Compound & System & Method & Result \\
\hline
ruthenium substituted for nickel at the (110) twin boundary in MnP-structured NiSi & 1.47 solute atoms/nm² & DFT (r2SCAN) & minimum Ru–Si separation 2.34 Å; minimum Ru–Ni separation 2.66 Å; ruthenium solute charge by Bader partitioning -0.96 e; additional expansion perpendicular to the boundary plane vs. the clean boundary 0.04 Å \\
substitutional Ru (on Si) at the (011) twin interface in Strukturbericht C54 TiSi2 & 0.88 solute atoms per nm², with a the shortest axis and c the longest & DFT (r2SCAN) & minimum Ru–Si separation 2.38 Å; minimum Ru–Ti separation 2.53 Å; ruthenium solute charge by Bader partitioning -1.01 e; additional expansion perpendicular to the boundary plane vs. the clean boundary 0.01 Å \\